First-principles data

When SnTaTi in #139 is calculated with PBEsol, the near-Fermi-level density of states (DOS, window half-width ≈ 0.2 eV) is 0.654 states/eV per atom. We ran r²SCAN+D3(BJ)-ATM on a (001)-oriented surface of Ga6VTi5 in #71 (17.5 Å film) and found that its near-Fermi-level density of states (DOS, window half-width ≈ 0.2 eV) is 0.641 states/eV per atom. When a (001)-oriented surface of Pd5Pt2 in #12 (12.2 Å film) is calculated with r²SCAN+SOC, the near-Fermi-level density of states (DOS, window half-width ≈ 0.2 eV) is 1.645 states/eV per atom. We ran r2SCAN on a (10-10)-oriented surface of Al4RhIr2Ca in #166 (6.1 Å film) and found that its near-Fermi-level density of states (DOS, window half-width ≈ 0.2 eV) is 0.367 states/eV per atom. We ran r2SCAN on a (100)-oriented surface of TiZrAs2Te2 in #44 (5.4 Å film) and found that its near-Fermi-level density of states (DOS, window half-width ≈ 0.2 eV) is 0.580 states/eV per atom. When a film with its surfaces parallel to the (111) planes of Pt6Cr2B (about 14 Å thick (on the ordered crystal's own axes), with V for the outermost Cr) is calculated with r2SCAN, the near-Fermi-level density of states (DOS, window half-width ≈ 0.2 eV) is 0.753 states/eV per atom, the spin polarisation near the Fermi level is 58.06 % and the maximum atom-resolved spin moment is 3.654 Bohr magnetons. When a (001)-oriented surface of Pd2Ge3 in #62 (6.3 Å film) is calculated with r2SCAN, the near-Fermi-level density of states (DOS, window half-width ≈ 0.2 eV) is 0.451 states/eV per atom. We ran HSE06 on a (0001) film of Mg2Sc3Pd4 (about 9 Å thick (on the ordered crystal's own axes), with Hf for the outermost Sc) and found that its near-Fermi-level density of states (DOS, window half-width ≈ 0.2 eV) is 0.667 states/eV per atom. We ran r2SCAN on a film with its surfaces parallel to the (001) planes of In2Zr (about 14 Å thick, with Sn for the outermost In) and found that its near-Fermi-level density of states (DOS, window half-width ≈ 0.2 eV) is 0.457 states/eV per atom. We ran PBEsol on a (100)-oriented surface of MoNb7 in #139 (4.6 Å film) and found that its near-Fermi-level density of states (DOS, window half-width ≈ 0.2 eV) is 1.335 states/eV per atom. We ran rVV10 on a 2D form of VMoSeTe3 in #12 (3 layers) and found that its near-Fermi-level density of states (DOS, window half-width ≈ 0.2 eV) is 0.720 states/eV per atom. We ran LDA on a (010)-oriented surface of Ga2CaSr in #38 (4.1 Å film) (remark: doubtful) and found that its near-Fermi-level density of states (DOS, window half-width ≈ 0.2 eV) is 0.459 states/eV per atom.